DFT results

1. Sc5MgAg4 [P4/mmm]: r2SCAN meta-GGA worst-axis resistivity scaling figure of merit ρ_0 × λ 13.7 ×10⁻¹⁶ Ω m²
2. tetragonal Ni₁₂IrCu₃ [#123]: r2SCAN meta-GGA Ni 3d orbital occupancy per atom 8.8, normalized first moment of the occupied Ni 3d projected density of states about E_F -2.07 eV, Ir 5d orbital occupancy per atom 8.1, normalized first moment of the occupied Ir 5d projected density of states about E_F -3.65 eV, Cu 3d orbital occupancy per atom 9.7, normalized first moment of the occupied Cu 3d projected density of states about E_F -3.02 eV
3. monoclinic La₃NSe₃ [#14]: r²SCAN+rVV10 ΔE_f -2.22 eV/atom
4. tetragonal LaY₂Cu₃ [#123]: r2SCAN meta-GGA real permittivity ε′ at 633 nm -3.3, imaginary permittivity ε″ at 633 nm 8.7
5. Bi2FeIrO8 [Cmmm]: HSE06 hybrid DFT maximum magnitude of the atomic-sphere moment μ(Fe) 3.99 Bohr magnetons, maximum magnitude of the atomic-sphere moment μ(Ir) 0.51 Bohr magnetons, maximum magnitude of the atomic-sphere moment μ(O) 0.10 Bohr magnetons
6. cubic ScRhCu₄ [#216]: r2SCAN meta-GGA Sc 3d orbital occupancy per atom 1.9, normalized first moment of the occupied Sc 3d projected density of states about E_F -2.52 eV, Rh 4d orbital occupancy per atom 8.6, normalized first moment of the occupied Rh 4d projected density of states about E_F -1.92 eV, Cu 3d orbital occupancy per atom 9.7, normalized first moment of the occupied Cu 3d projected density of states about E_F -3.28 eV
7. triclinic C₁₁H₉F₃N₂O₃ [#2]: r²SCAN+rVV10 energy above the ground-state hull 389 meV atom⁻¹, cohesive energy (E_coh) 4.90 eV/atom, volumetric mass density 1.67 g/cm³
8. monoclinic Pu₅S₆ [#12]: r2SCAN meta-GGA ΔE_f -2.16 eV/atom
9. BaPaPN4 [P21/m]: r2SCAN meta-GGA mean net atomic charge of Ba from Bader analysis 1.54 e, mean net atomic charge of Pa from Bader analysis 2.65 e, mean net atomic charge of P from Bader analysis 3.48 e, mean net atomic charge of N from Bader analysis -1.92 e
10. Sr4CaCr2O6S2 [P-4m2]: r2SCAN meta-GGA energy above the ground-state hull 80 meV atom⁻¹, cohesive energy (E_coh) 5.27 eV/atom, volumetric mass density 4.33 g/cm³
11. tetragonal La₂Rh₄GaP₃ [#115]: r2SCAN meta-GGA spectral position of the reflectivity minimum 530 nm, reflectance at the dip minimum 40 %
12. tetragonal MgMn₅O₈ [#119]: r²SCAN+U shifted to the HSE06 gap energy at which direct absorption first reaches 1 per micrometre 2.83 eV, theoretical optical absorption onset relative to E_g 0.06 eV, energy at which direct absorption first reaches 10 per micrometre 3.61 eV, direct absorption coefficient at 589 nm 0.00 per μm, theoretical maximum power conversion efficiency of a 0.5 μm thick solar cell from direct absorption 6.1 %
13. HfPd8Sb2 [Immm]: r2SCAN meta-GGA interband contribution to ε_2 at 0.5 eV 71, interband contribution to ε_2 at 0.75 eV 41, interband contribution to ε_2 at 1 eV 36, interband contribution to ε_2 at 1.25 eV 29, interband contribution to ε_2 at 1.5 eV 29, interband contribution to ε_2 at 2 eV 21
14. monoclinic CaPtInSn [#12], Sn-119 Moessbauer spectrometry: r2SCAN meta-GGA isomer shift at Sn nuclei (CaSnO₃ or SnO₂ standard) 1.85 mm/s, quadrupolar splitting for Sn -1.06 mm/s, principal EFG component V_zz at the Sn site 12.7 ×10²¹ V/m², asymmetry parameter of the electric field gradient at Sn 0.20
15. monoclinic CaSiF₆·2H₂O [#14]: r2SCAN meta-GGA F 2p orbital occupancy per atom 5.7, fluorine 2p band centre (filled states only, valence band top at zero) -2.35 eV
16. orthorhombic Y₃Cu₈Zn₃ [#71]: r2SCAN meta-GGA interband contribution to ε_2 at 3 eV 8.0, interband contribution to ε_2 at 5 eV 4.8